First-principles data

At the DFT (r2SCAN) level, the contact between hcp Os(0001) (bottom) and fcc Rh(111) (top) (from bottom to top, strain no more than 0.9%, close-packed rows aligned) (remark: an idealized interface) shows a net charge per unit area of the bottom Os from Bader analysis of 1.0 e/nm² and a net Bader charge of the upper Rh normalised to interface area of -1.0 e/nm².